DFT results

Task: estimate the DFT (PBEsol) result for a (001)-oriented surface of Pt-Cu-Al compound PtCuAl4 (C2/m, no. 12) (21.1 Å thick layer).
Answer: density of states within about 0.2 eV of the Fermi level 0.372 states/eV per atom